DFT results

amorphous indium gallium oxide with an atomic In:Ga ratio of 1:5, Ga atom (bonded to 4 O; 2.92 Å from the defect) at an O vacancy holding one H (charge +1; as H on metal; the missing O was bonded to 3 Ga; nearest metals Ga at 2.0 Å, Ga at 2.2 Å, Ga at 2.7 Å, Ga at 3.0 Å and Ga at 3.3 Å); r²SCAN (remark: such values missed their lab check; a learned potential made the glass; includes a lasting rearrangement of the glass); ⁷¹Ga quadrupolar coupling constant C_Q: 15.0 MHz; quadrupolar asymmetry parameter ηQ: 0.72
SiMeCl3 adsorbed on Si0.5Ge0.5(100)-(2×1), with one H on each dimer atom, not dissociated, surface concentration 0.82E14 cm-2; ωB97M-V//r2SCAN+rVV10 (remark: not checked against measurements; one random arrangement of the alloy); adsorption energy E_ads (negative = exothermic): -0.44 eV
Pt5AgSi [P4/mmm]; GGA-PBEsol (remark: not checked against measurements); resistivity–mean free path product for transport along a, constant-λ approximation: 8.06 ×10⁻¹⁶ Ω m²; product of bulk resistivity and electron mean free path for current along c, with constant mean free path: 8.19 ×10⁻¹⁶ Ω m²; direction-averaged ρ₀λ product (constant mean free path approximation): 8.11 ×10⁻¹⁶ Ω m²
cubic AlAs (aluminum arsenide) [F4̄3m], coherent twin interface on the (111) plane, rotation-type twin, compressed by 3% perpendicular to the fault plane, constant-stress enthalpy including the work term; HSE06 on r2SCAN geometries (remark: not checked against measurements); planar fault energy: 15.3 mJ/m²
single Cu atom adsorbed on the Rh(111) surface at 1/4 ML N coverage; transition-state theory on RPBE with PBEsol's prefactor (remark: not checked against measurements; the added element's arrangement is assumed; only a scale, as the barrier is under 3 kT); Γ_hop per path in the easiest direction at 400 °C: 2.4e+11 s⁻¹
the gas-phase reaction SiCl3OCH(CH2N(CH3)2)(CH3) → CH3N(CH3)CH2C(CH3)O + SiHCl3; transition-state theory on CCSD(T)//PBE0-D3(BJ) with Lindemann falloff (remark: the same calculation in ωB97M-V missed its lab check on main-group rates); common logarithm of the gas-phase rate coefficient in s⁻¹ at 300 °C, N₂ pressure 100 Pa: -11.1
CoSi₂(111) (bare, Si-Co-Si termination), surface Si atom (bonded to 2 Co and Si, and to O of the adsorbate; 0.1 Å above the adsorbate-free surface's top heavy atom) beside adsorbed atomic O, areal coverage of 0.91 per square nanometer; r2SCAN ΔSCF on r2SCAN+rVV10 geometries (remark: its lab check passed, but had no case like this; a bond of the surface opens); Si 2p3/2 core-level binding energy (CLBE, Fermi-level reference, aligned to one measured peak): 99.29 eV; ΔEB(Si 2p3/2) relative to the substrate line: -0.10 eV; Si 2p3/2 core-level shift excluding final-state screening, relative to the same line of the substrate: 0.00 eV; final-state contribution to the Si 2p3/2 core-level shift relative to the substrate peak: -0.10 eV
a-InGaZnO (In:Ga:Zn = 1:3:2), O atom (neighbours Ga at 1.86 Å (which has 3 O), Ga at 1.89 Å (4 O), In at 2.24 Å (5 O); 3.12 Å from the defect) at an O vacancy (charge +1; the missing O was bonded to 1 In, 1 Ga and 1 Zn; nearest metals Ga at 1.7 Å, Zn at 2.0 Å, In at 2.5 Å, Ga at 3.1 Å and In at 3.5 Å); HSE06 on r2SCAN geometries (remark: a learned potential made the glass; this form is never the stable one in HSE06); atomic s spin population ρs in the PAW sphere: 0.006 electrons; α minus β p-electron population in the atom's PAW sphere: 0.070 electrons
interstitial H in amorphous In-Ga-Zn oxide (In:Ga:Zn = 2:1:3), mean over sites, Fermi level at the conduction band minimum, against ½H2; DD-PBE0 (remark: a learned potential made the glass; not checked against measurements; some of its traps are shallow in r2SCAN, and may ionise in a larger cell); formation energy in charge state -1: 0.36 eV
amorphous indium gallium oxide with an atomic In:Ga ratio of 1:2, In atom (bonded to 5 O at 2.09 to 2.17 Å), quenched sample no. 2, free of defects; LAK on r2SCAN geometries (remark: such values missed their lab check, which had only other elements; a learned potential made the glass); C_Q(¹¹⁵In): 122 MHz
the gas-phase dissociation TaBr2 → TaBr + Br; PBE0-D3(BJ)//ωB97X-D3(BJ) (remark: not checked against measurements; includes a large, rough spin-orbit shift; a ground state's spin is unsure); bond dissociation energy (BDE) at 0 K: 4.65 eV
cubic TiN (titanium nitride) [Fm3̄m], surface step with line direction [011] on the (100) plane, 1 ML step without reconstruction, from vicinal (5 1̄ 1) (w_terrace = 7.4 Å), 2nd most stable step-edge termination at mid-range μ in PBEsol, CN_min = 3 (Ti), ΔN_N = −0.5 per period referenced to bulk and terraces; GGA-PBEsol (remark: such dipoles came out smaller than the few measured ones); step dipole per period along the edge (positive values lower the work function): -0.177 D
polar orthorhombic (Pca21) ZrO2 with Y on 6.25% of the cation sites and compensating vacancies on 1.56% of the O sites, (111) film at 0% biaxial strain, one quasi-random Zr30Y2O63 cell, uniform polarization reversal with oxygen crossing the cation planes, through Pbcm; r2SCAN+rVV10; VTS per cation: 33.69 Å^3; theoretical energy gap (at the transition state): 3.7 eV
held-flat layered hexagonal Al₀.₆₇Sc₀.₃₃N with 6.25% O substituting on the anion sublattice and 2.08% charge-compensating vacancies on the cation sublattice, fully relaxed Al₃₁Sc₁₆N₄₅O₃ supercell, one special quasi-random structure; HSE06 on r2SCAN+rVV10 geometries (remark: this method missed its lab check); theoretical energy gap (counting any defect levels): 2.9 eV
decomposition of surface-bound CH₃C(CH₂)CH₃ to surface-bound CH₃C(CH)CH₃ and hydrogen adatom on Ru(101̄1); RPBE//rev-vdW-DF2 (remark: not checked against measurements); reaction energy with each species adsorbed separately: -0.34 eV
SiH2(NMe2)2 adsorbed on hydroxylated monoclinic ZrO2(-111), with 4.5 bridging OH per nm², not dissociated, surface concentration 0.75E14 cm-2; RPBE-D3//r2SCAN+rVV10 (remark: not checked against measurements; a bond of the surface opens); adsorption energy E_ads (negative = exothermic): -1.47 eV